formula	space group	method	conduction-band effective mass [m0]
KNaS (potassium sodium sulfide)	Pnma	r2SCAN	0.32
KBrF₆	R3̄m	r2SCAN	4.60
CrTaO4	C2/m	r²SCAN+U	1.40
BaZnCl₄ (barium zinc chloride)	Pbcn	r²SCAN+rVV10	0.51